Computed values

- KRbNa₂ZrS₃Se (space group Cm): MACE-MPA-0 (machine-learned potential) formation energy -1.3 eV per atom
- Ba2AlTaO6 (space group Fm-3m): GW (G0W0@r2SCAN) calculated band gap 5.5 eV
- Cu₂SiS₃ (space group Cmc2₁): MACE-MPA-0 (machine-learned potential) volume 18 Å³ per atom
- SrAg₂Ga (space group R-3m), uniaxial strain ε = -0.8% along [1-100]: HSE06 calculated band gap 0.0 eV
- K₄BaSnSe₂Te₂ (space group Pm): r2SCAN+rVV10+SOC electron effective mass 0.73 electron masses
- CaSr₃S₄ (space group P4/mmm): CHGNet 0.3.0 (machine-learned potential) volume 27 Å³ per atom
- MgZr₂Rh (space group P4mm), under 1.5 GPa: MACE-MPA-0 (machine-learned potential) volume 19 Å³ per atom
- RuGe2 (space group C2/m): PET-MAD-S 1.6 (machine-learned potential) shear modulus (Hill average) 87.93 GPa, Young's modulus (Hill average) 217.3 GPa, Poisson's ratio (Hill average) 0.236, longitudinal speed of sound in a polycrystal 5.380 km/s, transverse speed of sound in a polycrystal 3.164 km/s, elastic Debye temperature 418.5 K
- Ba₂FeTaO₆ (barium iron tantalate) (space group Fm-3m): optB88-vdW (remark: not the ground state) largest spin moment on one atom 3.971 μB
- CaZn2Se3 (space group P3m1): PBEsol (remark: without LO-TO splitting) highest zone-center phonon 265 cm⁻¹
- Cd₂SnSiP₄ (space group I-42m): SG4 formation energy -0.1 eV per atom
- Li2MgHfSe4 (space group P2/m): r2SCAN+rVV10 hole mass (harmonic mean over directions) 0.424 m_e
- LaPdSi (space group P6₃/mmc): PET-MAD-S 1.6 (machine-learned potential) elastic constant C44 28.07 GPa, Poisson's ratio (Hill average) 0.358, longitudinal speed of sound in a polycrystal 4.136 km/s, transverse speed of sound in a polycrystal 1.942 km/s, elastic Debye temperature 231.1 K
- NiV₂O₆ (nickel metavanadate) (space group C2/m): optB86b-vdW largest spin moment on one atom 1.450 μB
- Ca4PCl5 (space group C2/m): HSE06 elastic Debye temperature 271.5 K
- LuSc₃S₄F₄ (space group I4mm), +2.25% biaxial (110) strain at constant perpendicular cell length: PBEsol calculated smallest direct gap 0.650 eV